DFT results

* amorphous SiO2 surface with an OH density of 4.1 nm⁻², full inhibitor layer of acetic acid (bound by AcOH + OH* → C2H3O2* + H2O), 1.45 nm² cell, 3.4 molecules per nm²: r²SCAN+rVV10 (remark: one patch of a glass that a learned potential made; the slab has a lower form) mean O–Si bond distance between adsorbate and surface 1.65 Å, mean Bader (QTAIM) charge of a molecule's largest adsorbed fragment -0.83 e, dipole moment change per cell with respect to the uninhibited surface (positive end outward = positive) 0.46 e Å
* amorphous Si3N4 surface with 4.3 NH2 nm⁻² and 4.3 NH nm⁻², inhibitor layer of octylphosphonic acid (bound by OctPO3H2 + NH2* → PC8H18O3* + NH3), 1.16 nm² cell, 0.9 molecules per nm²: r²SCAN+rVV10 (remark: one patch of a glass that a learned potential made; the slab has a lower form) mean O–Si bond distance between adsorbate and surface 1.68 Å, mean Bader (QTAIM) charge of a molecule's largest adsorbed fragment -0.95 e, dipole moment change per cell with respect to the uninhibited surface (positive end outward = positive) -0.26 e Å